Calculated properties

Crystal  Space group  System  Theory  Remark  Result
CdGa4P4S  R3m, #160  phosphorus vacancy (V_{P}), 3a (0, 0, 0.05)  r2SCAN with HSE06 band edges  further charges may be stable  unpaired electron number in the q = +3 state 0.00; unpaired electron number in the q = +1 state 0.00; unpaired electron number in the q = 0 state 1; unpaired electron number in the q = -1 state 0.00; unpaired electron number in the q = -2 state 1
MgGeO3 ilmenite  -  hydrogen in an interstitial position (H_{i})  r2SCAN with HSE06 band edges  -  unpaired electron number in the q = +1 state 0.00; unpaired electron number in the q = 0 state 1; unpaired electron number in the q = -1 state 0.00
HfO2  Pca21  interstitial Co  r2SCAN with HSE06 band edges  further charges may be stable  unpaired electron number in the q = +3 state 0.00; unpaired electron number in the q = +1 state 2; unpaired electron number in the q = 0 state 1; unpaired electron number in the q = -1 state 0.00
Pb2B2O5  P1, #1  oxygen vacancy (V_{O}), 1a (0.9, 0.43, 0.41)  r2SCAN with HSE06 band edges  further charges may be stable  unpaired electron number in the q = +2 state 0.00; unpaired electron number in the q = 0 state 0.00; unpaired electron number in the q = -1 state 1; unpaired electron number in the q = -2 state 0.00
Mo2SeS3  P3m1, #156  substitutional fluorine on the selenium site (F_{Se})  r2SCAN+rVV10 with HSE06 band edges  further charges may be stable  unpaired electron number in the q = +1 state 0.00; unpaired electron number in the q = 0 state 1
CdInSbTe  R3m  O on Sb's site  r2SCAN+rVV10 with HSE06 band edges  -  unpaired electron number in the q = +1 state 0.00; unpaired electron number in the q = 0 state 1; unpaired electron number in the q = -1 state 0.00
barium magnesium arsenide (Ba2MgAs2)  Cmc21, #36  barium vacancy (V_{Ba}), 4a (0, 0.04, 0)  r2SCAN+rVV10 with HSE06 band edges  -  unpaired electron number in the q = -1 state 1; unpaired electron number in the q = -2 state 0.00
sodium barium tantalum oxide (NaBa3TaO6)  R-3c, #167  substitutional titanium on the tantalum site (Ti_{Ta})  r2SCAN with HSE06 band edges  -  unpaired electron number in the q = +1 state 0.00; unpaired electron number in the q = 0 state 1; unpaired electron number in the q = -1 state 0.00
CuAu-ordered CuInS2  P-4m2  N on S's site  r2SCAN with HSE06 band edges  -  unpaired electron number in the q = 0 state 1; unpaired electron number in the q = -1 state 0.00
MgGa2Se2S2  R-3m  S vacancy  r2SCAN+rVV10 with HSE06 band edges  further charges may be stable  unpaired electron number in the q = +2 state 0.00; unpaired electron number in the q = +1 state 1; unpaired electron number in the q = 0 state 0.00
scheelite-type LuVO4  I41/a, #88  substitutional chromium on the lutetium site (Cr_{Lu})  r2SCAN with HSE06 band edges  -  unpaired electron number in the q = +3 state 0.00; unpaired electron number in the q = +2 state 1; unpaired electron number in the q = +1 state 2; unpaired electron number in the q = 0 state 3; unpaired electron number in the q = -1 state 4; unpaired electron number in the q = -3 state 4
Tb3CuSnS7  P63  Sb on Sn's site  r2SCAN with HSE06 band edges  -  unpaired electron number in the q = +1 state 0.00; unpaired electron number in the q = 0 state 1; unpaired electron number in the q = -1 state 0.00
barium hafnium oxide (Ba2Hf3O8)  C2/m, #12  antisite barium on the hafnium sublattice (Ba_{Hf}), Wyck. 4h, x/a = 0, y/b = 0.26, z/c = 0.5  r2SCAN with HSE06 band edges  -  unpaired electron number in the q = -1 state 1; unpaired electron number in the q = -2 state 0.00
magnesium gallium fluoride (MgGaF5)  C2221, #20  magnesium vacancy (V_{Mg})  r2SCAN with HSE06 band edges  -  unpaired electron number in the q = +1 state 1; unpaired electron number in the q = 0 state 0.00; unpaired electron number in the q = -1 state 1; unpaired electron number in the q = -2 state 0.00
CaMg3GeN4  Cm, #8  substitutional lithium on the calcium site (Li_{Ca})  r2SCAN with HSE06 band edges  further charges may be stable  unpaired electron number in the q = 0 state 1; unpaired electron number in the q = -1 state 0.00
La2Ti2SiO9  C2/m, #12  lanthanum vacancy (V_{La}), lattice site 4i, frac. coords [0.11, 0, 0.69]  r2SCAN with HSE06 band edges  -  unpaired electron number in the q = +2 state 1; unpaired electron number in the q = -1 state 0.00; unpaired electron number in the q = -2 state 1; unpaired electron number in the q = -3 state 0.00
strontium scandium phosphide (Sr3ScP3)  P21/c, #14  substitutional manganese on the scandium site (Mn_{Sc})  r2SCAN+rVV10 with HSE06 band edges  further charges may be stable  unpaired electron number in the q = +2 state 2; unpaired electron number in the q = +1 state 3; unpaired electron number in the q = 0 state 4; unpaired electron number in the q = -1 state 5
Li5La5Si4N12  P-4b2, #117  substitutional magnesium on the lanthanum site (Mg_{La}), Wyck. 2d, x/a = 0, y/b = 0.5, z/c = 0.5  r2SCAN with HSE06 band edges  further charges may be stable  unpaired electron number in the q = 0 state 1; unpaired electron number in the q = -1 state 0.00
Mg2(SeO3)F2  Pnma  O vacancy, site 4c at 0.16 0.25 0.1  r2SCAN with HSE06 band edges  further charges may be stable  unpaired electron number in the q = +2 state 0.00; unpaired electron number in the q = +1 state 1; unpaired electron number in the q = 0 state 0.00
CdGaAsS  R3m, #160  substitutional lithium on the cadmium site (Li_{Cd})  r2SCAN with HSE06 band edges  further charges may be stable  unpaired electron number in the q = 0 state 1; unpaired electron number in the q = -1 state 0.00
strontium aluminum oxide (Sr2Al6O11)  Pnnm, #58  substitutional silicon on the aluminum site (Si_{Al}), Wyck. 8h, x/a = 0.12, y/b = 0.29, z/c = 0.21  r2SCAN with HSE06 band edges  -  unpaired electron number in the q = +1 state 0.00; unpaired electron number in the q = 0 state 1; unpaired electron number in the q = -1 state 0.00
lithium palladium oxide (Li2PdO2)  Immm, #71  hydrogen in an interstitial position (H_{i})  r2SCAN with HSE06 band edges  -  unpaired electron number in the q = +1 state 0.00; unpaired electron number in the q = 0 state 1; unpaired electron number in the q = -1 state 2
BeZnSi2P4  I-4  Si vacancy, site 2b at 0 0 0.5  r2SCAN with HSE06 band edges  further charges may be stable  unpaired electron number in the q = +2 state 0.00; unpaired electron number in the q = +1 state 1; unpaired electron number in the q = 0 state 0.00; unpaired electron number in the q = -3 state 1
calcium aluminum oxide (Ca11Al14O32)  C2, #5  antisite calcium on the aluminum sublattice (Ca_{Al}), 4c lattice site at (0.02, 0.13, 0.29) in reduced coordinates  r2SCAN with HSE06 band edges  further charges may be stable  unpaired electron number in the q = 0 state 1; unpaired electron number in the q = -1 state 0.00
Mg2SnGeP4  I-4, #82  substitutional lithium on the magnesium site (Li_{Mg}), 2c lattice site at (0, 0.5, 0.25) in reduced coordinates  r2SCAN with HSE06 band edges  -  unpaired electron number in the q = 0 state 1; unpaired electron number in the q = -1 state 0.00
α′-Ga2S3  Cc, #9  substitutional magnesium on the gallium site (Mg_{Ga}), 4a (0, 0.07, 0)  r2SCAN with HSE06 band edges  further charges may be stable  unpaired electron number in the q = 0 state 1; unpaired electron number in the q = -1 state 0.00
Pb2(SO4)F2  C2/c, #15  substitutional lanthanum on the lead site (La_{Pb})  r2SCAN with HSE06 band edges  further charges may be stable  unpaired electron number in the q = +1 state 0.00; unpaired electron number in the q = 0 state 1
lutetium zirconium oxide (Lu2ZrO5)  Cmcm, #63  antisite zirconium on the lutetium sublattice (Zr_{Lu})  r2SCAN with HSE06 band edges  further charges may be stable  unpaired electron number in the q = +1 state 0.00; unpaired electron number in the q = 0 state 1
silver cobalt oxide (AgCoO2)  P63/mmc, #194  silver vacancy (V_{Ag}), 2a (0, 0, 0)  r2SCAN with HSE06 band edges  further charges may be stable  unpaired electron number in the q = 0 state 1; unpaired electron number in the q = -1 state 0.00
K4GeSe4  P-43n, #218  substitutional chromium on the germanium site (Cr_{Ge}), 2a (0, 0, 0)  r2SCAN+rVV10 with HSE06 band edges  -  unpaired electron number in the q = +1 state 1; unpaired electron number in the q = 0 state 2; unpaired electron number in the q = -1 state 3
inverse spinel Mg2SnO4  Imma  O vacancy, site 8h at 0 0.02 0.24  r2SCAN with HSE06 band edges  further charges may be stable  unpaired electron number in the q = +2 state 0.00; unpaired electron number in the q = +1 state 1; unpaired electron number in the q = 0 state 0.00
Ta2O3(TeO3)2  P21/c, #14  substitutional vanadium on the tantalum site, atomic position 4e: 0.37, 0.0, 0.6  r2SCAN with HSE06 band edges  further charges may be stable  unpaired electron number in the q = +3 state 1; unpaired electron number in the q = +1 state 1; unpaired electron number in the q = 0 state 0.00; unpaired electron number in the q = -1 state 1; unpaired electron number in the q = -2 state 2; unpaired electron number in the q = -4 state 2